Calculated properties

Calculations on NbN (space group Fm-3m) (in shear on (110) along [001], other stresses relaxed) with DFT (r2SCAN) (remark: in r2SCAN the structure is unstable, or nearly so, even before it's strained) yield a Nb-N bond length (most elongated bond of this type) under a shear strain of 31.5% of 2.235 Å, a Nb-N bond length (most elongated bond of this type) under a shear strain of 35% of 2.246 Å, a Nb-N bond length (most elongated bond of this type) under a shear strain of 38.5% of 2.261 Å, a Nb-N bond length (most elongated bond of this type) under a shear strain of 42% of 2.279 Å, a Nb-N bond length (most elongated bond of this type) under a shear strain of 45.5% of 2.301 Å and a Nb-N bond length (most elongated bond of this type) under a shear strain of 47.2% of 2.315 Å.